Computed values

HSE06 hybrid DFT gives P₂O₂Se (I4/mmm) a volume of 12.2 Å³/atom.
r2SCAN meta-GGA gives aluminium niobate (P2/c) a lowest optical phonon at the zone centre (negative if imaginary) of 155.9 cm⁻¹, a mean electronic relative permittivity of 4.634 and a long-wavelength refractive index (mean over directions) of 2.153.
DFT (PBEsol) gives GeSe2 (I-42d) (-1.5% biaxial strain in the (110) plane) a static dielectric constant of 11.9.
HSE12s gives the tungsten nickel gallium carbide W₄NiGaC₂ (P-6m2) (remark: doubtful: the average over energy may be far from the value at the Fermi level itself, and can even change the other way) a density of states within about 0.2 eV of the Fermi level of 0.442 states/eV per atom.
r2SCAN meta-GGA gives CaSe3 (Aea2) an electron effective mass of 0.38 m_e.
HSE06 hybrid DFT predicts that Mg2KGaS4 (I-42m) has a calculated band gap of 3.83 eV.
DFT (PBEsol) predicts that ScCuOS (R-3m) (remark: without LO-TO splitting) has a highest zone-center phonon of 501 cm-1.
r2SCAN-L predicts that LaMoN3 (Pmc21) has a calculated smallest direct gap of 1.665 eV.